Simulation summary

[PET-OMat-S (machine-learned potential)] orthorhombic molybdenum rhenium sulfide MoReS4 (Pmmn), two-dimensional (2D) nanosheet, 1 ML (remark: doubtful: it includes the strain energy of another functional's geometry): enthalpy of formation = -0.63 eV per atom
[DFT (LDA)] monoclinic SnGeS4 (P2/m), two-dimensional (2D) nanosheet, 1 ML (remark: doubtful: it includes the strain energy of another functional's geometry): enthalpy of formation = -0.38 eV per atom